First-principles data

Q: What does PET-MAD give for the (101) face of orthorhombic Bi2Ni2CoS2 (space group I212121, no. 24)?
A: The MLIP molecular adsorption energy of H2 (MLIP-relaxed structures) is -0.42 eV.

Q: What does PET-MAD give for the (0001) face of rhombohedral PdCo9Ni4Y26Si13I25 (space group R3, no. 146)?
A: The MLIP molecular adsorption energy of H2 (MLIP-relaxed structures) is -0.27 eV.

Task: estimate the PET-MAD result for the (0001) face of rhombohedral Cu4PtPd2 (space group R-3m, no. 166).
Answer: MLIP molecular adsorption energy of H2 (MLIP-relaxed structures) -0.09 eV

Q: What does PET-MAD give for the (01-18) surface of Ca16Bi12Sc15NbS20 (space group R3m)?
A: The MLIP molecular adsorption energy of H2 (MLIP-relaxed structures) is -0.23 eV.